compound  symmetry  theory  remark  E_form [eV atom⁻¹]
Sn2PbGe3Si4  Pm  TPSS  doubtful: it includes the strain energy of another functional's geometry  0.22
Ag2HgSiTe4  I-42m  GGA-PBEsol  doubtful: it includes the strain energy of another functional's geometry  -0.03